1. the gas-phase ion-pair formation e⁻ + TaCl2(OMe) → TaCl(OMe)⁺ + Cl⁻ + e⁻: CCSD(T)//ωB97X-D3(BJ) (remark: not checked against measurements) thermochemical threshold energy at 0 K 8.44 eV
2. dissociative electron attachment to gas-phase TaOCl2 yielding TaCl2⁻ + O: PBE0-D3(BJ)//ωB97X-D3(BJ) (remark: not checked against measurements; a ground state's spin is unsure) thermochemical threshold energy at 0 K 6.55 eV
3. reaction SiH(NiPr2)(g) + e⁻ → Si(NiPr2)(g) + H⁻(g): ωB97M-V//ωB97X-D3(BJ) (remark: not checked against measurements) thermochemical threshold energy at 0 K 2.51 eV
4. the gas-phase dissociative electron attachment e⁻ + Zr(SH)2 → Zr(SH)⁻ (rearranged) + SH: r2SCAN-D4//ωB97X-D3(BJ) (remark: not checked against measurements; a ground state's spin is unsure) thermochemical threshold energy at 0 K 1.46 eV